First-principles data

formula, symmetry, method, shortest bond length from As to its first coordination sphere [Å], d_max from As to its first coordination shell [Å]
Pd₂Pt₂La₄As₃P, "C2, #5", r²SCAN, 2.527, 2.555